{"compound": "tetragonal MgPd14Al", "space_group": "P4/mmm", "method": "DFT (r2SCAN)", "density of states at the Fermi level [per eV per atom]": 1.11}
{"compound": "tetragonal Y2RhAu", "space_group": "P4/mmm", "method": "DFT (r2SCAN)", "density of states at the Fermi level [per eV per atom]": 0.56}